TaWNb$_{2}$Si$_{4}$As$_{4}$ (space group I4mm), on the lattice of TaWNb2Si4P4 by HSE06 hybrid DFT → density of states within about 0.4 eV of the Fermi level 0.195 states/eV per atom
C$_{2}$I$_{4}$ (space group P2$_{1}$/c), at 2 GPa by B1WC → computed smallest direct gap 3.459 eV
TlSe-type InGaSe2 (space group I4/mcm), +1.2% biaxial strain in the (001) plane by HSEsol+SOC (remark: doubtful: the gap is so narrow that the bands may be crossed or inverted) → computed band gap 0.0 eV
RbIn2TiCl6 (space group R3), -1.5% biaxial strain in the (0001) plane by r2SCAN meta-GGA → computed band gap 0.0 eV